r2SCAN+rVV10 predicts that a surface O atom (bonded to 2 Si, and to Hf of the adsorbate; 2.4 Å below the adsorbate-free surface's top heavy atom) beside reacted Hf(OMe)4 (split into C3H9HfO3 (on O and Si) and CH3O (on Si)) on surface of dried amorphous SiO2, with exposed Si atoms under strain and 1.4 free OH per square nanometre (0.69 nm⁻² coverage) (remark: one small patch, and a learned potential made the glass; the surface is metastable, as it has a lower form; other products may be lower) has a shortest bond length O-Si of 1.66 Å, a longest bond length O-Si of 1.67 Å and a bond length O-Hf (to the adsorbate) of 2.67 Å.